Computed values

HSE predicts that MoVS4 (space group P-6m2) (under biaxial strain of -3.6% in the (0001) plane) has a net moment of 0.17 μB/atom.
LDA predicts that manganese monosulfide (space group Fm-3m) has a net moment of 1.78 μB/atom.
rSCAN predicts that a sheet of Ge2MoCrTe6 has a net moment of 0.60 μB/atom.
GGA-PBEsol predicts that B2 MnPt (space group Pm-3m) (remark: not the ground state) has a net moment of 2.18 μB/atom.
LDA predicts that Mn4SeTe3 (space group P4mm) (+0.5% biaxial strain in the (001) plane) has a net moment of 0.00 μB/atom.
GGA-PBE gives Rb2CoBi2 (space group Cmcm) a net moment of 0.24 μB/atom.
GGA-PBEsol predicts that K2SrNiN6O12 (space group Fm-3) (at 3 GPa) has a net moment of 0.09 μB/atom.
GGA-PBEsol gives RuCo4Cu (space group C2/m) (uniaxial strain ε = +2.4% along [100]) a net moment of 1.06 μB/atom.